Mn4FeZnN2 (P-6m2, No. 187); r²SCAN; 3d-projected local density of states at the Fermi level per eV per manganese atom 0.43; 3d-projected local density of states at the Fermi level per eV per iron atom 0.77; 3d-projected local density of states at the Fermi level per eV per zinc atom 0.009; 2p-projected local density of states at the Fermi level per eV per nitrogen atom 0.12